Computed values

* TbGdPd2Cd8 [Cmmm, no. 65]: PBE+U (remark: 4f levels left out) theoretical E_g sampled on the k-grid (possibly larger than the full-zone gap, set to 0 when less than 0.1 eV) 0.00 eV
* Zr2Cr3Ru [P6_3/mmc, no. 194]: PBE theoretical E_g sampled on the k-grid (possibly larger than the full-zone gap, set to 0 when less than 0.1 eV) 0.00 eV
* Tm2Er7V10Ge10 [Immm, no. 71]: PBE (remark: 4f levels left out) theoretical E_g sampled on the k-grid (possibly larger than the full-zone gap, set to 0 when less than 0.1 eV) 0.00 eV
* Lu4Cr3Ga16 [P4/mmm]: PBE theoretical E_g sampled on the k-grid (possibly larger than the full-zone gap, set to 0 when less than 0.1 eV) 0.00 eV
* LiNd2Co2 [P4/mbm, no. 127]: PBE (remark: 4f levels left out) theoretical E_g sampled on the k-grid (possibly larger than the full-zone gap, set to 0 when less than 0.1 eV) 0.00 eV
* EuGa2B2O7 [Cmcm, no. 63]: PBE+U theoretical E_g sampled on the k-grid (possibly larger than the full-zone gap, set to 0 when less than 0.1 eV) 1.36 eV
* Cr6ReO12 [R-3, no. 148]: r2SCAN theoretical E_g sampled on the k-grid (possibly larger than the full-zone gap, set to 0 when less than 0.1 eV) 0.53 eV
* Mg3Co3Al7 [P6_3/mmc, no. 194]: PBE theoretical E_g sampled on the k-grid (possibly larger than the full-zone gap, set to 0 when less than 0.1 eV) 0.00 eV
* Tm3Co3Hg8Ga [P4/mmm]: PBE (remark: 4f levels left out) theoretical E_g sampled on the k-grid (possibly larger than the full-zone gap, set to 0 when less than 0.1 eV) 0.00 eV
* LaCoF6 [P4_2/mcm, no. 132]: r2SCAN theoretical E_g sampled on the k-grid (possibly larger than the full-zone gap, set to 0 when less than 0.1 eV) 1.02 eV
* LuSbV2O8 [I-4m2, no. 119]: r2SCAN theoretical E_g sampled on the k-grid (possibly larger than the full-zone gap, set to 0 when less than 0.1 eV) 2.20 eV
* Li2MnSi2O6 [C2/c]: PBE+U theoretical E_g sampled on the k-grid (possibly larger than the full-zone gap, set to 0 when less than 0.1 eV) 3.43 eV
* Mn2FeNbO6 [R3]: PBE+U theoretical E_g sampled on the k-grid (possibly larger than the full-zone gap, set to 0 when less than 0.1 eV) 1.84 eV
* Sr4Ni9O17 [C2, no. 5]: r2SCAN theoretical E_g sampled on the k-grid (possibly larger than the full-zone gap, set to 0 when less than 0.1 eV) 0.00 eV
* Dy2Co2Pb [P4/mbm, no. 127]: PBE (remark: 4f levels left out) theoretical E_g sampled on the k-grid (possibly larger than the full-zone gap, set to 0 when less than 0.1 eV) 0.00 eV
* YNiB2C2 [I4/mmm, no. 139]: PBE theoretical E_g sampled on the k-grid (possibly larger than the full-zone gap, set to 0 when less than 0.1 eV) 0.00 eV
* SrCa2Mn2O6 [I4/mmm, no. 139]: r2SCAN theoretical E_g sampled on the k-grid (possibly larger than the full-zone gap, set to 0 when less than 0.1 eV) 0.87 eV
* RbCrTa2O7 [Pmc2_1, no. 26]: r2SCAN theoretical E_g sampled on the k-grid (possibly larger than the full-zone gap, set to 0 when less than 0.1 eV) 1.67 eV
* Mn4CoVO8 [P-1]: r2SCAN theoretical E_g sampled on the k-grid (possibly larger than the full-zone gap, set to 0 when less than 0.1 eV) 1.00 eV
* Lu4CoGe12 [Im-3m, no. 229]: PBE theoretical E_g sampled on the k-grid (possibly larger than the full-zone gap, set to 0 when less than 0.1 eV) 0.00 eV
* RbK2CrF7 [P4/mbm, no. 127]: PBE+U theoretical E_g sampled on the k-grid (possibly larger than the full-zone gap, set to 0 when less than 0.1 eV) 0.80 eV
* Y5Ni19B6 [P6/mmm]: PBE theoretical E_g sampled on the k-grid (possibly larger than the full-zone gap, set to 0 when less than 0.1 eV) 0.00 eV
* Mg2CuV2O8 [P2_1/c, no. 14]: PBE+U theoretical E_g sampled on the k-grid (possibly larger than the full-zone gap, set to 0 when less than 0.1 eV) 0.76 eV
* CaNi2P2O8 [P-3, no. 147]: PBE+U theoretical E_g sampled on the k-grid (possibly larger than the full-zone gap, set to 0 when less than 0.1 eV) 4.06 eV
* V3Co3C [Fd-3m, no. 227]: PBE theoretical E_g sampled on the k-grid (possibly larger than the full-zone gap, set to 0 when less than 0.1 eV) 0.00 eV
* Li3CuCr2F12 [P-3, no. 147]: PBE+U theoretical E_g sampled on the k-grid (possibly larger than the full-zone gap, set to 0 when less than 0.1 eV) 0.25 eV
* Mo4Fe2B [Fd-3m, no. 227]: PBE theoretical E_g sampled on the k-grid (possibly larger than the full-zone gap, set to 0 when less than 0.1 eV) 0.00 eV
* Ta6Co16Ge7 [Fm-3m, no. 225]: PBE theoretical E_g sampled on the k-grid (possibly larger than the full-zone gap, set to 0 when less than 0.1 eV) 0.00 eV
* Gd2FeNi3 [P63/mmc]: PBE+U theoretical E_g sampled on the k-grid (possibly larger than the full-zone gap, set to 0 when less than 0.1 eV) 0.00 eV
* ScCrSi3 [Cmmm, no. 65]: PBE theoretical E_g sampled on the k-grid (possibly larger than the full-zone gap, set to 0 when less than 0.1 eV) 0.00 eV
* MnSe2O5 [C2/c]: r2SCAN theoretical E_g sampled on the k-grid (possibly larger than the full-zone gap, set to 0 when less than 0.1 eV) 2.25 eV
* Rb2MgCoF6 [P4/mmm]: r2SCAN theoretical E_g sampled on the k-grid (possibly larger than the full-zone gap, set to 0 when less than 0.1 eV) 1.44 eV